First-principles data

At the r2SCAN+rVV10 level, Ti2O3F2 (Cmmm, #65) shows a ΔHf of -3.5 eV atom⁻¹.
According to r2SCAN+rVV10, Sc2HfGe7Te12 (C2/m, #12) has a magnetization M of 0.0 μB/atom.
According to hybrid DFT (HSE06), Zn2I3F (Cmc21, #36) has a magnetization M of 0.0 μB/atom.
According to DFT (r2SCAN), LaAcO2 (R-3m) has a volume per atom of 18 Å3/atom.
At the DFT (r2SCAN) level, W2AlC (P63/mmc, #194) shows a calculated density of 12.74 g cm⁻³, an energy above the convex hull of competing phases of 261 meV/atom, an E_coh per atom of 6.68 eV atom⁻¹ and a DOS(EF) of 0.63 per eV per atom.
At the hybrid DFT (HSE06) level, LiMg14InSeS15 (P2/m, #10) shows a magnetization M of 0.0 μB/atom.
According to DFT (r2SCAN), the (031) Ta3Be2Si surface (Fddd, #70) has a γ_surf of 2.9 J/m2.
According to hybrid DFT (HSE06), Pr8V4O15(AsO4)4Se (P1, #1) (remark: 4f levels left out) has a calculated band gap Eg of 3.5 eV.
At the DFT (r2SCAN) level, Na6Li2MnO6 (R-3, #148) shows a ΔHf of -1.5 eV atom⁻¹.
According to r2SCAN+rVV10, Zn2SiO4 (zinc silicate) (I-42d, #122) has a conduction-band density of states effective mass of 0.35 mₑ, a hole density-of-states effective mass of 14.90 mₑ, a smallest vertical gap to the next band up among states near the conduction band edge of 3.82 eV, a lightest principal electron mass of 0.35 mₑ, a heaviest principal electron mass of 0.38 mₑ and a splitting between the spin-up and spin-down conduction band minima of 0.00 eV.
According to r2SCAN+rVV10, the (11-22) AcSi2 surface (P6/mmm, #191) has a work function Φ of 3.4 eV.
According to DFT (r2SCAN), the (001) Hf4AsN4Te surface (Pmmm, #47) has a γ_surf of 0.6 J/m2.
According to DFT (r2SCAN), Ba2InSbO6 (Fm-3m, #225) has a volume per atom of 14 Å3/atom.
According to DFT (r2SCAN), the He interstitial (He_i) in Ga2W6N9 (P-62m, #189) has a binding energy for single-He insertion of -0.08 eV, a relaxation volume Ω_rel of an interstitial helium atom of 0.4 Å³ and a change in total cell magnetisation on addition of one helium atom of 0.00 μB.
At the DFT (r2SCAN) level, (VO)2(SeO3)3 (P21/c) shows a calculated density of 3.86 g cm⁻³, an energy above the convex hull of competing phases of 0 meV/atom and an E_coh per atom of 4.50 eV atom⁻¹.
According to DFT (r2SCAN), LiNi8Ga3O16 (Pm, #6) has a calculated density of 5.83 g cm⁻³, an energy above the convex hull of competing phases of 21 meV/atom, an E_coh per atom of 4.75 eV atom⁻¹ and a DOS(EF) of 0.14 per eV per atom.
According to DFT (r2SCAN), Ti3Ge2N2 (P63/mmc) has a volume per atom of 13 Å3/atom.
At the DFT (r2SCAN) level, Y2Ta3Ge4 (Pnma) shows an elastic shear modulus of 94 GPa and a Young's modulus E of 231 GPa.
According to DFT (r2SCAN), LiTeOF5 (lithium teflate) (P-1, #2) has a calculated density of 3.55 g cm⁻³, an energy above the convex hull of competing phases of 22 meV/atom and an E_coh per atom of 3.59 eV atom⁻¹.
According to DFT (r2SCAN), Mo25Re3 (Amm2) has a ΔHf of 0.0 eV atom⁻¹.
At the r2SCANh level, BaNb2O4 (Cmm2, #35) shows a volume per atom of 14 Å3/atom.
At the DFT (r2SCAN) level, Rb3IrO5 (Cmcm, #63) shows a bulk modulus of 36 GPa.
According to r2SCAN+rVV10, MgGa2O4 (magnesium gallate) (P-3m1, #164) has a magnetization M of 0.0 μB/atom.
According to DFT (r2SCAN), the (001) FeB-type zirconium monosilicide surface has a γ_surf of 1.9 J/m2.